Calculated properties

PBEsol run on HfC2 in P6/mmm, on the lattice of HfB2 finished: average distance from each atom to its closest neighbor = 2.036 Å, average distance from the C site to its 3 nearest neighbors = 1.805 Å
r2SCAN run on trigonal BaGaGeH in P3m1 (remark: doubtful) finished: average distance from each atom to its closest neighbor = 2.144 Å